Calculated properties

formula & symmetry & theory & formation energy [eV atom⁻¹] \\
\hline
Ca$_{4}$BiTe$_{2}$I & I4/mmm, #139 & HSE06 & -1.57 \\